Simulation summary

HISS gives a (010)-oriented Cu2SiS3 surface in #44 (thickness t = 10.8 Å) an E_vac − E_VBM of 5.71 eV.
HISS predicts that As substituting for S (next to 1 Mo and 2 W) in a sheet of WMoS2Te2 (1 in 12) (remark: doubtful: the run may have ended in a false, metastable or unconverged electronic or spin state) has an E_vac − E_VBM of 4.92 eV.
TM predicts that a (001)-oriented Ba2SnTe3 surface in #15 (thickness t = 18.1 Å) has an E_vac − E_VBM of 3.93 eV.
r2SCAN+D3(BJ)-ATM predicts that the (10-11) facet of Nb2O3 (niobium sesquioxide) in #148 (thickness t = 12.5 Å) has an E_vac − E_VBM of 4.56 eV.
PBEsol gives a (010)-oriented Cd3HgSeTe3 surface in #8 (thickness t = 9.1 Å) an E_vac − E_VBM of 5.29 eV.
HSE06 predicts that the (001) facet of Y2Te3 (yttrium sesquitelluride) in #70 (thickness t = 19.3 Å) has an E_vac − E_VBM of 5.35 eV.
HSE06 predicts that the (001) surface of AuBiO2 in P21/m (11.8 Å film) has an E_vac − E_VBM of 5.32 eV.
r2SCAN+SOC predicts that a (11-20)-oriented LaMnSbO6 surface in #149 (thickness t = 5.1 Å) has an E_vac − E_VBM of 6.55 eV.
r²SCAN predicts that a (110)-oriented RbKNaSb surface in #216 (thickness t = 11.5 Å) has an E_vac − E_VBM of 2.64 eV.
SCAN predicts that a (010)-oriented Pb5CdS6 surface in #12 (thickness t = 12.3 Å) has an E_vac − E_VBM of 4.77 eV.
r²SCAN predicts that the (110) facet of Sb2OS2 (antimony oxysulfide) in #36 (thickness t = 7.4 Å) has an E_vac − E_VBM of 6.04 eV.
HSE06 gives a (100)-oriented SnGeSi4 surface in #119 (film thickness: 6.0 Å, termination: H) an E_vac − E_VBM of 4.88 eV.